Computed values

Crystal, Space group, System, Functional, Remark, Result
orthorhombic MgSn₅O₆, Pmm2, -, r2SCAN+D3(BJ), -, ΔHf -1.58 eV/atom
tetragonal La₂Si₃N₄O₃, P-42₁m, -, PBEsol, -, ΔHf -2.21 eV/atom
monoclinic ordered Sb₂S₁.₅Te₁.₅, C2/m, "nanosheet, 1L", PBE+D3(BJ), -, computed Eg^dir 0.937 eV
orthorhombic ordered PtGe₀.₂₅Si₀.₇₅, Pmc2₁, "neutral platinum interstitial, supercell size: 32 atoms", PBE, -, density of states within about 0.4 eV of the Fermi energy 0.254 states/eV per atom
trigonal Co₂AlSi₂ (0001), P-3m1, 4.6-Å-thick slab, MACE-MPA-0 (machine-learned potential), -, specific surface energy 1.48 J/m^2
B2 CoFe, -, "neutral iron-site vacancy, cobalt-rich, 32 atoms/cell", PBE, -, E_f 1.60 eV
BaSi (barium monosilicide), -, "(001)-cut slab, approximately 10 Å thick", PBE, -, work function φ 2.52 eV
rhombohedral BiSbSeTe₂, R3m, "nanosheet, 1L", HSE06@PBE, -, computed Eg^dir 1.723 eV
rhombohedral AlInO₃, R3c, "tungsten-for-indium substitution, 1 of 8 replaced", PBE, -, net spin magnetic moment per cell 2.926 μB; largest on-site spin moment 2.294 μB
Ag2NiSn, P4/nmm, "Cd substituting for Ag (13-fold site), 6.25% Cd", PBEsol, -, density of states within about 0.4 eV of the Fermi energy 0.435 states/eV per atom
2H-WTe2, P63/mmc, "sheet, 3 layers", rVV10, -, electron affinity 3.83 eV
orthorhombic ZnGeCSe, I2₁2₁2₁, -, PBEsol, -, computed HOMO-LUMO energy gap ΔEHL 0.000 eV
rhombohedral Nb₂Si₃C₅, R3m, -, MACE-MPA-0 (machine-learned potential), -, elastic modulus C44 70.38 GPa; Poisson's ratio (Hill) 0.301
orthorhombic Ta₂NbRu₉, Cmmm, "platinum-for-ruthenium substitution (site 2 of 4), Pt doping level: 5.56%", r²SCAN, -, density of states within about 0.4 eV of the Fermi energy 0.997 states/eV per atom
cubic boron arsenide, -, -, LAK, doubtful: it includes the strain energy of another functional's geometry, ΔHf -0.09 eV/atom
tetragonal TiNbO₄ (100), I-4m2, 7.8-Å-thick slab, PBEsol, -, specific surface energy 0.66 J/m^2